{"compound": "ZnS", "system": "(10-10)-oriented film, film thickness ~10 Å", "method": "PW91", "computed band gap [eV]": 2.5}
{"compound": "ZrHfSe3Te", "space_group": "P3m1, trigonal", "system": "substitutional S on the Te site, 1 in every 4 substituted", "method": "DFT (LDA)", "density of states within about 0.4 eV of the Fermi level [states/eV per atom]": 0.172}
{"compound": "PtBaSi", "space_group": "P213, cubic", "system": "substitutional Au on the Pt site, 1 in every 8 substituted", "method": "DFT-PBE", "substitution energy [eV]": 0.9}
{"compound": "Li8SeS3O16", "space_group": "P1, triclinic", "method": "DFT-r2SCAN", "mean distance from Se to its 4 nearest neighbours [Å]": 1.641}
{"compound": "Sn2Si3C5", "space_group": "P3m1", "system": "P substituting for C (site 5 of 5), 1 in 15", "method": "DFT-PBE", "substitution energy [eV]": 0.8}
{"compound": "In3Ga2P3As2", "space_group": "Imm2", "system": "neutral Ga-on-P antisite (site 2 of 3), 30-atom cell", "method": "DFT (LDA)", "mean outward shift of the defect site's first shell of neighbours [Å]": 0.043, "largest shift of a host atom [Å]": 0.072}
{"compound": "WRuO4", "space_group": "Cmmm", "system": "(100) surface, 13.6 Å film", "method": "DFT-PBE", "density of states within about 0.2 eV of the Fermi level [states/eV per atom]": 0.591}
{"compound": "K3CsSe5S", "space_group": "P1, triclinic", "method": "DFT-PBEsol", "energy of formation [eV/atom]": -0.8}
{"compound": "In4P2AsSb", "space_group": "Pmm2, orthorhombic", "method": "r2SCAN+D3(BJ)-ATM", "computed band gap [eV]": 0.2}
{"compound": "Sc2O3 (0001) surface", "space_group": "R-3c, rhombohedral", "system": "4.7 Å slab", "method": "revPBE", "remark": "doubtful: it includes the strain energy of another functional's geometry", "surface energy [J/m2]": 1.3}
{"compound": "pyrite-type IrS2 (001) surface", "system": "5.7 Å slab", "method": "DFT-PBEsol", "work function [eV]": 5.1}
{"compound": "LiAgF4", "space_group": "P21/c", "system": "(001) surface, 8.1 Å film", "method": "PBE+D3(BJ)", "remark": "doubtful: it includes the strain energy of another functional's geometry", "surface energy [J/m2]": 0.3}
{"compound": "KRb3H2F2", "space_group": "I4/mmm, tetragonal", "system": "neutral H-site vacancy, 32-atom supercell, elemental reference states", "method": "revPBE+D3(BJ)", "remark": "doubtful: it includes the strain energy of another functional's geometry", "defect formation energy [eV]": 1.6}
{"compound": "Sn3SSe5", "space_group": "Cm, monoclinic", "system": "two-dimensional structure, 4 layers thick", "method": "PBEsol+D3", "remark": "doubtful", "mean electron mass [m_e]": 0.35}
{"compound": "GaIn2Sb3", "space_group": "Imm2, orthorhombic", "method": "PW91", "bulk modulus [GPa]": 40}
{"compound": "MoCoSi", "space_group": "F-43m", "method": "DFT-PBE", "density of states within about 0.2 eV of the Fermi level [states/eV per atom]": 1.261, "mean Fermi velocity [10⁵ m/s]": 1.820, "largest spin moment on one atom [μB]": 0.347}